First-principles data

Compound, Case, Method, Remark, Result
clean Ge(001)-(2×1), "reaction SiH3Cl(g) → SiH2Cl* + H* (dissociative adsorption) at neighbouring atoms of two dimers in one row (bare Ge and bare Ge), 2.56 nm² cell", transition-state theory on r²SCAN+rVV10, this method missed its lab check on barriers, "log10 of the number of barrier crossings per second per free site from the gas at 1 Torr, 300 °C 0.5; log10 of the number of barrier crossings per second per free site from the gas at 1 Torr, 400 °C 0.7; log10 of the number of barrier crossings per second per free site from the gas at 1 Torr, 500 °C 0.8; log10 k_ads→TS (k in s⁻¹) at 300 °C 7.7; log10 k_ads→TS (k in s⁻¹) at 400 °C 8.3; log10 k_ads→TS (k in s⁻¹) at 500 °C 8.7"
amorphous In-Ga-Zn oxide (In:Ga:Zn = 4:1:1), "O atom (bonded to 2 In and 2 Ga at 1.93 to 2.27 Å), defect-free, quenched sample 3", HSE06 on r²SCAN geometries, such values missed their lab check; a learned potential made the glass, ¹⁷O NMR quadrupolar coupling parameter C_Q 3.99 MHz